{"formula": "FeCu4Au5", "sg": "P4/mmm", "xc": "r2SCAN", "maximum spin moment within an atomic sphere [μ_B]": 3.25}
{"formula": "C24H24Cl6Cu2N4O8", "sg": "P-1", "xc": "r2SCAN+rVV10", "maximum spin moment within an atomic sphere [μ_B]": 0.67}
{"formula": "EuAuIn4", "sg": "Cmcm", "xc": "r2SCAN", "maximum spin moment within an atomic sphere [μ_B]": 6.87}
{"formula": "HgInZrI6", "sg": "P312", "xc": "r2SCAN+rVV10", "maximum spin moment within an atomic sphere [μ_B]": 0.24}